Within r²SCAN, As1 Ca2 Cl1 Mg2 Te2 (Imm2) is found to have a density of 3.762 g/cm³, a mean distance to the closest neighbouring atom of 2.830 Å, a unit-cell edge length a of 5.868 Å, a lattice constant b of 6.013 Å, a lattice parameter c of 12.37 Å and a ⟨dNN⟩ (Te site, 6-fold coordination) of 3.032 Å.
hafnium sulfide (HfS) (P6_3/mmc) was studied in r²SCAN, where its ΔEf equals -1.6 eV/atom.
Within r²SCAN, cesium rubidium lead bromide (CsRb3Pb4Br12) (Pm) is found to have a mean atomic volume of 37 Å^3/atom.
BaMgTe2 (R3m) was studied in DFT-LDA (remark: doubtful), where its electron effective mass m* equals 0.69 m0.